{"compound": "SiO₂/Si(001) stack (structure 2)", "system": "Si atom (bonded to 1 O at 1.71 Å and 3 Si at 2.33 to 2.41 Å; 4.4 Å from the defect's centre; 2.7 Å into the Si from the interface) at a regular Si-Si bond with added H (charge +1; 1.9 Å into the Si from the interface) in a stack", "method": "HSE06 ΔSCF", "remark": "atoms' shifts narrowly missed their lab check; one small model of the interface; the frozen core made Si's shifts 12% too large in test molecules", "Si 2p BE shift vs. the same atom without the defect [eV]": 0.34}
{"compound": "quartz (SiO₂)", "space_group": "P3₂21, no. 154", "system": "pair made of gallium on the silicon site and a hydrogen interstitial defect, charge +1, spin 1/2, about C1 symmetry, nucleus: H with 1 O at 0.98 Å, part of the defect, 3.49 Å from the atom with the most spin", "method": "HSE06", "remark": "HSE06, which gave the structure, may spread the hole too far", "¹H A-tensor principal component of least magnitude [MHz]": -1.15, "middle principal ¹H HFC value by magnitude [MHz]": -1.51, "largest-magnitude principal value of the ¹H hyperfine tensor [MHz]": 2.84}
{"compound": "gas-phase ion-pair dissociation e⁻ + TiH₃Cl → TiH₃⁺ (rearranged) + Cl⁻ + e⁻", "method": "CCSD(T)//ωB97X-D3(BJ)", "remark": "not checked against measurements", "thermochemical threshold at 0 K [eV]": 8.27}
{"compound": "hexagonal La₂O₃", "space_group": "P3̄m1, no. 164", "system": "nitrogen interstitial defect", "method": "r2SCAN", "remark": "the guest may have taken a host atom's site", "nearest-neighbour distance dNN of N (neighbour: La), charge -3 [angstrom]": 2.66}
{"compound": "180° DW on (101̄0) in wurtzite-type ZnSe", "system": "zigzag IDB*, -3% biaxial strain in the c-plane", "method": "LDA on r²SCAN+rVV10 geometries", "remark": "not checked against measurements", "domain wall energy [mJ/m²]": 191.9, "domain-wall motion barrier per unit wall area [mJ/m²]": 319.2}
{"compound": "c-Si", "system": "pair made of a substitutional aluminum dopant and a substitutional platinum dopant, charge 0, spin 1/2, about C1 symmetry, nucleus: Si with 3 Si at 2.34 to 2.36 Å and 1 Pt at 2.35 Å, with the most spin", "method": "r²SCAN on HSE06 geometries", "Voronoi atomic spin population ρ [electrons]": 0.192}
{"compound": "H₂(a) + F(a) → HF(a) + H(a) on Mo(111)", "method": "optB88-vdW//rev-vdW-DF2", "remark": "the same calculation in rev-vdW-DF2 missed its lab check; only an estimate, as no saddle converged", "ETS − EIS, with the reactants adsorbed separately as the initial state [eV]": 0.72}
{"compound": "an interstitial O2 molecule in amorphous In-Ga-Zn oxide (In:Ga:Zn = 5:1:6)", "system": "at a site beside a void where it rests at charge 0 as a triplet O2 molecule, with O bonded to In at 2.64 Å, and O bonded to Zn at 2.29 Å, Zn at 2.38 Å, Fermi level at the conduction band minimum, against O2 gas", "method": "HISS", "remark": "a learned potential made the glass; not checked against measurements, and a related check on crystals missed; without dispersion; one site in one model", "E^f (q = 0) [eV]": 1.41}
{"compound": "the reaction SiH3SiH2* → SiH3* + SiH2* on Ru/Si-terminated CsCl-type RuSi(110)", "method": "rev-vdW-DF2", "breaking Si–Si bond length in the transition state [angstrom]": 4.43, "magnitude of the TS imaginary frequency with the slab atoms held fixed [1/cm]": 75, "q_ads(TS), net Bader charge [e]": 0.43, "ZPE correction to the forward barrier [eV]": -0.04}
{"compound": "monoclinic HfO₂", "system": "ruthenium interstitial defect, charge +3, spin 1/2, about Ci symmetry, nucleus: Hf with 7 O at 2.03 to 2.22 Å, 3.0 Å from the atom with the most spin, mean of 2 alike", "method": "DD-PBE0 on HSE06 geometries", "remark": "hardly checked against measurements for such a metal; the isotropic part lacks core polarization", "A_iso(¹⁷⁷Hf) [MHz]": 7.55, "¹⁷⁷Hf anisotropic hyperfine parameter b (A∥ = a + 2b) [MHz]": 0.40}
{"compound": "Ru", "space_group": "P63/mmc", "system": "randomly placed interstitial C atoms, 3.1 per 100 lattice sites", "method": "PBEsol", "smallest nearest-neighbour separation between carbon atoms [angstrom]": 2.74, "closest C···Ru contact [angstrom]": 1.96, "smallest nearest-neighbour separation between ruthenium atoms [angstrom]": 2.51}
{"compound": "In-Ga-O in the amorphous phase (In:Ga at. ratio 3:1)", "system": "O atom (bonded to 2 In and 1 Ga at 1.82 to 2.34 Å), pristine, quenched model 4", "method": "r²SCAN with semicore states", "remark": "such values missed their lab check; a learned potential made the glass", "¹⁷O C_Q [MHz]": 4.72}
{"compound": "Al–N(CH₃)₃ bond cleavage, Al(N(CH₃)₃)* → Al* + N(CH₃)₃*, on Al/Ni-terminated NiAl (110)", "method": "harmonic transition-state theory on r²SCAN+rVV10//rev-vdW-DF2", "remark": "the same calculation in rev-vdW-DF2 missed its lab check on barriers", "log10 of the forward rate constant in s⁻¹ at 200 °C": 0.7, "log10 of the forward rate constant in s⁻¹ at 300 °C": 3.0, "log10 of the forward rate constant in s⁻¹ at 400 °C": 4.6, "log10 of the reverse rate coefficient in s⁻¹ per surface site at 300 °C, for unit coverages of the reacting species": 8.3}
{"compound": "V_O with added N near the a-SiO₂/a-InGaZnO₄ interface", "system": "1.6 Å from interface 1 on the amorphous SiO₂ side", "method": "TASK", "remark": "one site in one model; the same calculation in HSE06 missed its lab check", "0/-1 CTL referenced to the VBM of amorphous InGaZnO₄ [eV]": 1.03}
{"compound": "(N, F) co-doped rutile TiO₂ with 1 N and 1 F on O sites in 16 formula units", "system": "lowest arrangement found, stress-free, space group Fmm2", "method": "r²SCAN+rVV10", "remark": "not checked against measurements", "max. F displacement from ideal site [angstrom]": 0.01}
{"compound": "PF₃ adsorbed on the Si-precovered (15.4 nm⁻²), Co/Si-terminated (100) surface of CoSi", "system": "surface cell area 1.56 nm²", "method": "r²SCAN+rVV10//rev-vdW-DF2", "remark": "the same calculation in rev-vdW-DF2 missed its lab check on clean surfaces; the layer is metastable; the slab's lower magnetic state isn't used", "surface binding energy of the adsorbate, Eb (negative if bound) [eV]": -0.32}